Computed values

a-In-Ga-O (In:Ga = 2:1) containing an O_i defect, site hosting a peroxide anion at net defect charge 0, cation–O distances 1.86 Å (Ga) and 2.17 Å (In) for one atom, 2.22 and 2.52 Å (both In) for the other by DD-PBE0 (remark: a learned potential made the glass; not checked against measurements, and a related check on crystals missed; a single hole may be bound too weakly; one site in one model; includes a lasting rearrangement of the glass; a lower form of another sort isn't counted) → effective correlation energy U -1.33 eV
4H-SiC, boron–carbon complex (B_C–C_i), 4H polytype, charge -1, Cs symmetry, local vibrational mode: the 3rd highest of 3 found about its light atoms, in a phonon gap by HSE06 at r2SCAN's lattice (remark: its lab check passed, but had no case like this) → harmonic wavenumber 655 cm-1
uncovered Ru(0001) compared with a SiOCH surrogate, methylated amorphous SiO2 carrying 2.8 Si-bound CH3 and 1.4 OH per nm², initial uptake of (benzene)(1,3-cyclohexadiene)ruthenium after the inhibitor acetylacetone (enol) (100 Pa; a layer with a one-molecule gap in each cell wherever it stays), p_precursor = 10 Pa by transition-state theory on r2SCAN+rVV10 (no better than guessing on published processes) (remark: this method missed its lab check on sticking probabilities; first steps on ideal surfaces, not a film's selectivity; one patch of a glass that a learned potential made; the limits are for a further step that takes 1 s or no time; the slab may have a lower form; this approach missed its lab check on selectivity; uptake on Ru(0001) is rough; uptake on SiOCH may be too low) → lower limit of log10 of the uptake rate on Ru(0001) over that on SiOCH (150 °C) 7.6, lower limit of log10 of the uptake rate on Ru(0001) over that on SiOCH (250 °C) 4.9, lower limit of log10 of the uptake rate on Ru(0001) over that on SiOCH (350 °C) 4.3, upper limit of log10 of the uptake rate on Ru(0001) over that on SiOCH (150 °C) 12.4, upper limit of log10 of the uptake rate on Ru(0001) over that on SiOCH (250 °C) 13.8, upper limit of log10 of the uptake rate on Ru(0001) over that on SiOCH (350 °C) 14.7
amorphous In-Ga-Zn oxide (In:Ga:Zn = 2:2:1), nearest metal to an H on metal at interstitial H (charge -1) by r2SCAN meta-GGA (remark: such values missed their lab check; a learned potential made the glass; some sites include a lasting rearrangement of the glass; most sites probably have a lower form) → size of the quadrupole coupling C_Q of ⁷¹Ga (highest of 10 sites where that is Ga) 29.2 MHz, scatter (1σ) of the size of the quadrupole coupling C_Q of ⁷¹Ga (over 10 sites where that is Ga) 6.0 MHz, size of the quadrupole coupling C_Q of ⁷¹Ga (mean over the 3 sites where it's bonded to 3 O and 1 H) 19.7 MHz, size of the quadrupole coupling C_Q of ⁷¹Ga (mean over the 6 sites where it's bonded to 4 O and 1 H) 18.2 MHz
chlorine at the coincidence-lattice interface of copper (111) with the aluminum-terminated (0001) face of α-phase Al2O3, area per solute 0.72 nm², supercell with 13:4 surface cells, rotation angle 13.9°, in-plane strains in Al2O3 of -4.2% and -4.2% by RPBE (remark: the same calculation in r2SCAN missed its lab check; an idealized interface, with no sites tried inside the Al2O3; the cell's two interfaces act on each other across the thin layer; the fracture surfaces are metastable) → Rice-Wang change in the work of separation per solute atom (negative if embrittling) (solute on the Cu fracture surface) -2.82 eV
the gas-phase dissociative ionization e⁻ + MoF3(NH2) → MoF3⁺ + NH2 + 2 e⁻ by CCSD(T)//ωB97X-D3(BJ) (remark: not checked against measurements) → thermochemical threshold energy at 0 K 12.43 eV
Si0.5Ge0.5(100)-(2×1), with one H on each dimer atom, etch step (*Si)Si(OH)3 + H2O(g) → *SiH + Si(OH)4(g) (H2O breaking the last Si-Si back bond; once the site has reacted with 2 H2O), at the Si that starts bonded to O at 1.63, O at 1.64, O at 1.65 and Si at 2.36 Å, whose 2.36 Å bond breaks, 1.22 nm² cell by HSE06-D3(BJ)//r2SCAN+rVV10 with a CCSD(T) cluster correction (remark: not checked against measurements; one random arrangement of the alloy) → adsorption energy before reaction (negative if bound) -0.41 eV
[Cu(NO3)2(H2O)4](aq), octahedral, doublet, ligand bound by 2 O; ligand, in any protonation state: nitrate by ωB97M-V/SMD//B3LYP-D4 with 12 explicit outer waters → total intrinsic atomic orbital charge on the outer waters 0.30 e
gaseous InCl2(NC4H8), NC4H8: pyrrolidino by PBE0-D3(BJ) → dipole moment 3.27 D, HOMO energy -6.68 eV, calculated HOMO-LUMO gap 4.70 eV, zero-point energy 317.5 kJ/mol, standard entropy at 298 K 436 J/(mol K), harmonic wavenumber of the strongest infrared band 2972 cm-1
a-WO3 (4.1 OH/nm², model of W native oxide) vs. a-SiO2 (4.1 OH/nm²), initial uptake of tricarbonyl(trimethylenemethane)ruthenium after the inhibitor (dimethylamino)trimethylsilane (100 Pa; a layer with a one-molecule gap in each cell wherever it stays), p_precursor = 10 Pa by transition-state theory on HSE06-D3(BJ)//r2SCAN+rVV10 (no better than guessing on published processes) (remark: r2SCAN+rVV10 missed its lab check on sticking probabilities; first steps on ideal surfaces, not a film's selectivity; one patch of a glass that a learned potential made; the reference surface relaxed to a lower form; the slab has a lower form; this approach missed its lab check on selectivity; uptake on SiO2 is rough; uptake on oxidised W is rough) → log10 of the uptake rate on oxidised W over that on SiO2 (150 °C) 3.6
Hf(HCl)(NH2)Cl2 adsorbate on the Hf/N-terminated HfN(100) facet by rev-vdW-DF2 (remark: the program warned about an electronic state) → Hf-N bond length within the adsorbate 2.19 Å, N-H bond length within the adsorbate 1.03 Å
HBr-modified wurtzite ZnO(10-10) (1.5 molecules/nm² adsorbed on the clean surface), 1.34 nm² surface cell by r2SCAN+rVV10 (remark: from a provisional projection) → mean Br-Zn ICOHP (added Br bonded to 2 Zn) -1.54 eV, mean Br-Zn bond order ICOBI (added Br bonded to 2 Zn) 0.27
amorphous HfO2 surface at a coverage of 6.7 OH per nm², C atom (bonded to 2 O and C) of intact adsorbed tBuCOOH, θ = 0.84 nm⁻² by PBEsol ΔSCF on r2SCAN+rVV10 geometries (remark: not checked against measurements; one small patch, and a learned potential made the glass; at best metastable, as a reacted form is lower; less sure, as electrons probably drifted into a level that the hole pulls down) → core-level C 1s binding-energy shift (relative to C bonded to 2 O and C in gaseous tBuCOOH) -1.17 eV
InGaZnO4 (R3m) with W on 25% of the Ga sites (3.1×10²¹ cm⁻³), crystal with Ga and Zn in separate layers, periodic array of neutral dopants, at the undoped r2SCAN lattice, site symmetry m, no spin-orbit coupling by HSE06 on r2SCAN geometries (remark: not checked against measurements; another form is close in energy, and other methods may prefer it; dopant states pin the Fermi level, so the carrier count is an estimate) → mean energy of the lowest majority-spin W d level in the conduction band (above the valence band edge) 2.95 eV, bottom of the lowest majority-spin W d level in the conduction band (above the valence band edge) 2.82 eV, top of the lowest majority-spin W d level in the conduction band (above the valence band edge) 3.15 eV, filling of the lowest majority-spin W d level in the conduction band 100 %, share on W of the lowest majority-spin W d level in the conduction band 70 %
SiH3OC(CH3)(CHC(CH3)(O)) on Rh(111) by r2SCAN+rVV10//rev-vdW-DF2 (remark: the same calculation in rev-vdW-DF2 missed its lab check on binding energies; a lower, chelated state may have been missed; some starts fell apart, so it may be short-lived; the slab's lower magnetic state isn't used) → harmonic free energy of adsorption at 10 Pa (200 °C) -0.92 eV, harmonic free energy of adsorption at 10 Pa (300 °C) -0.62 eV, harmonic free energy of adsorption at 10 Pa (400 °C) -0.33 eV
loss of one Cl atom from adsorbed WCl3 to the surface, forming WCl2* and Cl*, on Si-terminated WSi2(112) in the tetragonal phase by optB88-vdW//rev-vdW-DF2 (remark: this method puts whole depositions too far uphill) → reaction energy (each species adsorbed separately) -0.42 eV